{"compound": "Si (elemental silicon)", "space_group": "Fd-3m, No. 227", "system": "interstitial V at the perfect 60° dislocation, Burgers vector 1/2⟨110⟩, line along ⟨110⟩, glide plane (111), core structure: glide set, with a 5/7 ring and its core atoms paired along the line, one defect per 15.4 Å of line", "method": "DFT-r2SCAN", "nearest-neighbor distance of V at the dislocation core, charge state +1 [Å]": 2.39, "Löwdin atomic charge of V at the dislocation core (defect charge state +1) [e]": 0.56, "Hirshfeld-projected atomic moment of vanadium at the dislocation core for defect charge +1 [μ_B]": 1.53, "lowest-energy site to core center distance (q = +1) [Å]": 5.1, "percentage excess in Voronoi volume, in the pristine core, at its preferred site in charge state +1 [%]": -4.3}